DFT results

compound & symmetry & system & theory & remark & volume [Å³/atom] \\
\hline
carbon ditelluride & R-3m & - & SevenNet-0+D3(BJ) (machine-learned potential) & doubtful: it relaxed to a cell whose proportions differ from the given one's by over 8% & 39.2 \\
GaZnNi4Hf2 & P-3m1 & -1.6% axial strain in the [1-100] direction & DFT-PBEsol & - & 13.8 \\
Pt2In & I4/mmm & at 15 GPa & r2SCAN+SOC & - & 15.6 \\
InPd3Mg4 & P4/mmm & -2.4% axial strain in the [001] direction & PET-MAD-S 1.6 (machine-learned potential) & - & 17.0 \\
U4Te3O4 & I4/mmm & +3% axial strain in the [001] direction & DFT-PBEsol & - & 19.1 \\
W2Co2Ni3 & Cmmm & spins parallel & DFT-PBEsol & - & 12.0 \\
Pd6MnTi & P4/mmm & - & BEEF-vdW & - & 15.5 \\
GaMgSiN3 & Cc & - & MACE-MPA-0 (machine-learned potential) & - & 11.1 \\